| compound | symmetry | system | theory | remark | total energy with respect to the P42/mnm structure [meV/atom] |
|---|---|---|---|---|---|
| wurtzite BeO | P63mc | - | GGA-PBEsol | doubtful: it includes the strain energy of another functional's geometry | -18.78 |
| fcc Ta | - | - | revPBE | doubtful: it includes the strain energy of another functional's geometry | 234.5 |
| NiBr2 | P-3m1 | started as C2/m | PET-OMat-S (machine-learned potential) | doubtful: it includes the strain energy of another functional's geometry | -98.64 |
| zinc oxide (ZnO) | No. 194 | - | DFT-LDA | doubtful: it includes the strain energy of another functional's geometry | 261.9 |